Simulation summary

We ran HSE06 on polar orthorhombic (Pca21) HfO2 with Pb on 6.25% of the cation sites and compensating vacancies on 3.12% of the O sites (stress-free, one quasi-random Hf30Pb2O62 cell, single domain, axis 1 the long one and 3 along the polarization as counted from fluorite) (remark: not checked against measurements) and found that its stiffness coefficient C11 is 332 GPa, its stiffness coefficient C22 is 360 GPa, its stiffness coefficient C33 is 360 GPa, its stiffness coefficient C23 is 113 GPa, its stiffness coefficient C13 is 89 GPa and its stiffness coefficient C12 is 116 GPa.